r2SCAN gives ordered CdS₀.₅Te₀.₅ in No. 156 a volumetric mass density of 5.288 g/cm^3, a ⟨dNN⟩ of 2.647 Å, an a-axis lattice constant of 4.406 Å, a c of 14.37 Å and a ⟨dNN⟩ (Cd site, 4-fold coordination) of 2.703 Å.

PBE+D3(BJ) gives Bi2Sb2Se3Te3 in Cm (-3% biaxial strain in the (001) plane) an E_strained − E_unstrained of 10.88 meV atom⁻¹ and an average in-plane stress (σxx + σyy)/2 (tensile > 0) of -2.011 GPa.